DFT results

AgSbTeO6 [Imma] by the study of doping limits (r2SCAN, against HSE06's band edges) -> n-type doping limit below the conduction band minimum -0.46 eV
NaSi [C2/c] by G0W0 with the Wannier-Mott model (from r2SCAN) (remark: with the binding by the Wannier-Mott model) -> lowest direct exciton energy (G0W0+BSE) 2.08 eV
ScCoGa5 [P4/mmm] by r2SCAN meta-GGA -> mean atomic volume 15.8 A^3/atom
tetragonal ZnTc2Ti3 [P4/mmm] by r2SCAN+rVV10 -> net magnetic moment μ 0.00 μB per atom
Cu2CdGeTe2S2 [C2] by HSE06 hybrid DFT -> calculated minimum direct band gap 1.10 eV
Bi4SiSe7 [P-3m1] by r2SCAN+rVV10 -> net magnetic moment μ 0.00 μB per atom
monoclinic Ni4Co3Hf2 [C2/m] by r2SCAN meta-GGA -> crystal elongation from the Wulff construction 1.01, flatness of the Wulff construction 1.03, Wulff area ratio A_{hkl}/A_total for the dominant form 15 %, average surface energy of the equilibrium crystal shape 2.50 J/m^2, E_form (5 nm NP) -0.109 eV/atom, sphericity of the equilibrium crystal shape 0.96
rhombohedral LaRbO2 [R-3m], (10-14) facet by r2SCAN meta-GGA -> surface energy σ 0.47 J/m^2
tetragonal Gd2VO8As [I-4m2] by r2SCAN meta-GGA -> mean atomic volume 13.7 A^3/atom
hexagonal Zn3Zr4 [P6/mmm], (11-20) facet by r2SCAN meta-GGA -> surface energy σ 1.76 J/m^2
monoclinic La2SiO5 by r2SCAN meta-GGA -> shear modulus G 45 GPa, Young modulus 117 GPa
orthorhombic Ru6WSc5 [Cmmm] by r2SCAN meta-GGA -> D_calc 8.79 g/cm^3, energy relative to the most stable decomposition products -14 meV per atom, atomisation energy per atom 6.05 eV/atom, electronic density of states at the Fermi level N(E_F) 0.42 per eV per atom
orthorhombic Fe2Y5Te2 [Cmcm], no spin by r2SCAN meta-GGA -> D_calc 5.56 g/cm^3, atomisation energy per atom 4.32 eV/atom, electronic density of states at the Fermi level N(E_F) 0.589 per eV per atom
In15VSe16S8 [Cm] by r2SCAN+rVV10 -> ΔH_f -0.62 eV/atom
trigonal NiBaTeO6 [P312], (0001) facet, atoms: as cut, against: GaAs by r2SCAN+U (remark: from the mean of two faces 1.0 eV apart) -> ionization energy (IE) calculated with a semilocal XC functional 8.96 eV, EA (semi-local DFT) 7.07 eV, ΔE_c relative to GaAs without a hybrid functional -2.92 eV, hole barrier height Φ_h from GaAs (semilocal DFT) 3.85 eV, lower of the electron and hole injection barriers from GaAs in non-hybrid DFT -2.92 eV
monoclinic CuBaTeF [P21/m], no spin by r2SCAN+rVV10 -> D_calc 6.38 g/cm^3, atomisation energy per atom 4.58 eV/atom